* tetragonal KBe4As3 in P4/mmm, no. 123: GAM bulk elastic modulus 44 GPa
* tetragonal NiAgBi4 in P4/mmm, no. 123: MACE-MPA-0 (machine-learned potential) bulk elastic modulus 55 GPa
* cubic KBaV2O6 in Fm-3m, no. 225: DFT (PBEsol) bulk elastic modulus 193 GPa
* cubic Nb3Pd in Pm-3n, no. 223: hybrid DFT (HSE06) bulk elastic modulus 203 GPa